Sr<sub>3</sub>C<sub>3</sub>Te (P-6m2) | DFT-r2SCAN (remark: signs depend on the cell's orientation) | piezoelectric polarisation per unit strain, e<sub>22</sub>: -0.82 C m⁻²
Ba<sub>2</sub>NbVO<sub>6</sub> (I4/mmm) | r2SCAN+U and HSE06 | max. polar LO freq.: 713 cm^-1
ordered Hg<sub>0.25</sub>Zn<sub>0.75</sub>O (Pmn2<sub>1</sub>) | HSE06 + SOC | intrinsic carrier density at 900 K: 3.1e+16 cm⁻³
Ca<sub>2</sub>Pt<sub>3</sub>O<sub>8</sub> (R-3m), p-type conduction | r2SCAN + SOC (remark: The undoped crystal's own electrons and holes change the coefficient by 10 μV/K or more up to 10¹⁸ per cm³ at 900 K, and the second set's often at heavier doping and lower temperature too. Those values hang on the gap, and on giving electrons and holes the same relaxation time. r2SCAN usually makes a gap too narrow. HSE06 gives these bands a gap of 2.98 eV) | Seebeck coefficient at 300 K and a carrier concentration of 1e+18 cm⁻³: 647 μV K⁻¹ | Seebeck coefficient at 300 K and a carrier concentration of 1e+19 cm⁻³: 449 μV K⁻¹ | Seebeck coefficient at 300 K and a carrier concentration of 1e+20 cm⁻³: 255 μV K⁻¹ | Seebeck coefficient at 300 K and a carrier concentration of 1e+21 cm⁻³: 91 μV K⁻¹
SrLa<sub>2</sub>HfO<sub>6</sub> (R3) | DFT-r2SCAN | c<sub>v</sub> at 298 K: 0.327 J g⁻¹ K⁻¹
lead(IV) oxide (C2/m) | r2SCAN + SOC (remark: The undoped crystal's own electrons and holes change the coefficient by 10 μV/K or more up to 10¹⁹ per cm³ at 300 K, up to 10²⁰ at 600 K and up to 10²¹ at 900 K, and the second set's often at heavier doping and lower temperature too. Those values, of which some even have their sign reversed, hang on the gap, and on giving electrons and holes the same relaxation time. r2SCAN usually makes a gap too narrow. HSE06 gives these bands a gap of 0.77 eV) | intrinsic σ/τ along the most conductive axis at 300 K: 0.45 ×10¹⁸ per Ω m s | intrinsic σ/τ along the most conductive axis at 600 K: 2.8 ×10¹⁸ per Ω m s | intrinsic σ/τ along the most conductive axis at 900 K: 6.2 ×10¹⁸ per Ω m s | second-largest eigenvalue of the σ/τ tensor at zero doping and 300 K: 0.37 ×10¹⁸ per Ω m s | second-largest eigenvalue of the σ/τ tensor at zero doping and 600 K: 2.5 ×10¹⁸ per Ω m s | second-largest eigenvalue of the σ/τ tensor at zero doping and 900 K: 6.1 ×10¹⁸ per Ω m s
Ni<sub>2</sub>VO<sub>3</sub>(PO<sub>4</sub>) (Cm), 300 K | r2SCAN+U | κ<sub>lat</sub> (a axis): 3.3 W/mK | lattice thermal conductivity along the b axis: 3.5 W/mK | κ<sub>L</sub> along c: 3.8 W/mK
Sr<sub>3</sub>In(BO<sub>3</sub>)<sub>3</sub> (R-3), 600 K | DFT-r2SCAN | lattice thermal conductivity κ<sub>L</sub>: 1.2 W/mK | κ<sub>lat</sub> without phonon-isotope scattering: 1.2 W/mK | κ<sub>ph</sub> with boundary scattering for 100 nm grains: 1.1 W/mK | thermal diffusivity α (lattice only): 0.40 mm²/s | heat capacity at constant volume (C<sub>v</sub>): 2.91 MJ/(m³ K) | anharmonic phonon line width in % of frequency (heat-capacity-weighted average): 6.9